First-principles data

IrCu (R-3m, No. 166) / r2SCAN / B0: 254 GPa
Mg2Co5SiB2 (P4/mbm, No. 127) / r2SCAN / B0: 209 GPa
CsMg3PTe2 (P42/mmc, No. 131) / r2SCAN / B0: 33 GPa
Tl2Zn3Se4 (Ibam, No. 72) / r2SCAN / B0: 33 GPa